DFT results

| Formula | Space group | Case | Functional | Result |
|---|---|---|---|---|
| orthorhombic Co2 La1 Zn5 | Immm | - | r²SCAN | near-Fermi-level density of states (DOS, window half-width ≈ 0.4 eV) 0.613 states/eV per atom |
| rhombohedral Au1 Ba6 Pd2 Rh1 | R3 | point defect Mn_Rh, 1 in every 4 substituted | PBEsol | near-Fermi-level density of states (DOS, window half-width ≈ 0.4 eV) 0.694 states/eV per atom; spin polarization around the Fermi energy -9.10 %; net spin magnetisation per cell 3.268 μ_B; maximum local spin moment 3.719 μ_B |